When Ru(10-15) bearing an acac adlayer (1.35 nm² cell, acac: acetylacetonate) is calculated with rev-vdW-DF2 (remark: lies above a mixture of thinner and denser layers in rev-vdW-DF2), the surface work function at 3.7 adsorbates/nm² is 3.02 eV and the average QTAIM (Bader) charge per adsorbate at 3.7 nm⁻² is -0.69 e.
When an inhibitor layer of C6H6 (bound by C6H6 → C6H5* + ½ H2) on bare Mo(110) (1.54 nm² cell, 0.7 molecules per nm²) is calculated with r²SCAN+rVV10, the E_vac − EF is 4.34 eV.
When a full inhibitor layer of benzenethiol (bound by PhSH → C6H5S* + ½ H2) on bare Cu(111) (1.48 nm² cell, 5.4 molecules per nm²) is calculated with r²SCAN+rVV10 (remark: the full layer is bonded otherwise than a lone molecule), the E_vac − EF is 3.28 eV.
When Ir(111) + 11.8 H/nm² (adsorbed on the bare surface) (in-plane supercell area: 0.76 nm2) is calculated with RPBE//r²SCAN+rVV10 (remark: r2SCAN+rVV10 missed its lab check on level shifts), the φ is 5.03 eV and the Φ(modified) − Φ(unmodified) is -0.33 eV.